DFT results

| Compound | Symmetry | System | Theory | Result |
|---|---|---|---|---|
| Cr3SBr4Cl3 | P3m1 | - | r²SCAN+U+rVV10 | volume 23 Å3/atom |
| CuBe2GaS4 | No. 121 | - | DFT (r2SCAN) | occupied S 3p band center relative to the valence band maximum -3.95 eV |
| Lu3BC3 | No. 63 | - | DFT (r2SCAN) | λ at the reflectance dip 420 nm; minimum reflectance of the dip 28 % |
| LaRuPtGa2 | No. 129 | - | DFT (r2SCAN) | bandwidth of hyperbolic dispersion 0.00 eV; ⟨ε_2^inter⟩ (800–2500 nm) 37 |
| YMgPd4Ga2 | No. 166 | - | DFT (r2SCAN) | imaginary part of the interband dielectric function at 3 eV 7.4; imaginary part of the interband dielectric function at 5 eV 6.9 |
| C2H11N9O8 | Cc | - | r²SCAN+rVV10 | electron DOS effective mass 21 m_e; effective density of states at the conduction band edge at room temperature 2.4e+21 cm^-3; splitting between the lowest and second-lowest conduction bands 0.00 eV; hole effective mass 17 m_e; hole density-of-states effective mass 14 m_e; effective density of states at the valence band edge at room temperature 1.4e+21 cm^-3 |
| Y3GaSn2 | No. 62 | - | DFT (r2SCAN) | volume 27 Å3/atom |
| BaCrCuAs2 | I-4m2 | - | DFT (r2SCAN) | logarithmic volume derivative of the magnetic moment 0.44; modulus of hydrostatic compression 58.6 GPa |
| MgCu5Al2 | I41/amd | - | DFT (r2SCAN) | unscreened free-carrier plasma energy ħω_p 7.58 eV; lowest bulk plasmon energy 15.06 eV; solar absorptance of an opaque sample 28 %; T_lum (film thickness 10 nm) 26 %; bandwidth of hyperbolic dispersion 0.00 eV; ⟨ε_2^inter⟩ (800–2500 nm) 7.5 |
| Cr2NiRu | No. 123 | 99Ru Mössbauer parameters | DFT (r2SCAN) | Ru isomer shift relative to Ru metal 0.10 mm/s; Ru quadrupole coupling constant 0.18 mm/s; electric field gradient (EFG) V_zz at ruthenium nuclei 2.32 ×10²¹ V/m²; asymmetry parameter of the electric field gradient at Ru 0.00 |
| AcHfIrO6 | No. 149 | - | DFT (r2SCAN) | magnitude of m_s(Ir) with SOC 0.76 Bohr magnetons |
| NbFeIrZn | F-43m | - | DFT (r2SCAN) | d_NN(Fe–Zn) 2.65 Å; d_NN(Nb–Fe) 2.65 Å; d_NN(Nb–Ir) 2.65 Å |
| BaPb2Te3 | No. 71 | - | r²SCAN+rVV10 | enthalpy of formation -1.0 eV per atom |
| LaSc2Ag2Sn2 | No. 166 | - | DFT (r2SCAN) | imaginary part of the interband dielectric function at 3 eV 14; imaginary part of the interband dielectric function at 5 eV 8.4 |
| K4LiPa3Te8 | No. 166 | - | r²SCAN+rVV10 | μ_0M 0.082 T; spin polarization at the Fermi level 100 % |
| Sr2In2Ga | C2/m | - | DFT (r2SCAN) | Ga 4p PDOS per atom integrated over occupied states 2.6; centroid of the occupied Ga 4p PDOS (E_F = 0) -2.30 eV |
| Rh2AuIn | Fm-3m | - | DFT (r2SCAN) | average Rh Bader charge -0.23 e; average Au Bader charge -0.34 e; average In Bader charge 0.79 e |
| Sr2CaRuO6 | P21/c | - | DFT (r2SCAN) | unsigned quadrupole coupling constant (QCC) of Ca 0.605 MHz; highest zero-field quadrupole resonance frequency of the Ca nuclei 0.129 MHz; electric field gradient (EFG) V_zz at ruthenium nuclei -5.96 ×10²¹ V/m²; asymmetry parameter of the electric field gradient at Ru 0.07; unsigned quadrupole coupling constant (QCC) of Ru 66.3 MHz; highest zero-field quadrupole resonance frequency of the Ru nuclei 19.9 MHz |
| Zr3Ni20B6 | No. 225 | - | DFT (r2SCAN) | Zr 4d PDOS per atom integrated over occupied states 3.1; centroid of the occupied Zr 4d PDOS (E_F = 0) -3.23 eV; Ni 3d PDOS per atom integrated over occupied states 8.8; centroid of the occupied Ni 3d PDOS (E_F = 0) -2.25 eV; B 2p PDOS per atom integrated over occupied states 2.9; centroid of the occupied B 2p PDOS (E_F = 0) -4.65 eV |
| Pd2RhSn | No. 119 | - | DFT (r2SCAN) | Fermi-level density of states 0.39 per eV per atom |
| Rb2CaNiF6 | No. 225 | - | r²SCAN+U | E(VB) − E(VB−1) in the spin channel of the valence-band maximum 0.00 eV |
| Sc3NbCo8 | No. 160 | - | DFT (r2SCAN) | volume 13 Å3/atom |
| Tl3BiPu2S6 | No. 12 | - | r²SCAN+rVV10 | ΔE_hull 0.0 meV atom⁻¹; cohesive energy 4.13 eV per atom; theoretical density 7.73 g/cm^3; ΔE_f with SOC -1.100 eV per atom |
| Ca5Ge2N6 | No. 12 | - | r²SCAN + spin-orbit coupling | spin-splitting energy ΔE (VB) 0.00 meV; VB spin-splitting coefficient α 0.00 eV Å; energy separation of the spin-split conduction bands 0.00 meV; conduction-band spin-splitting coefficient α 0.00 eV Å |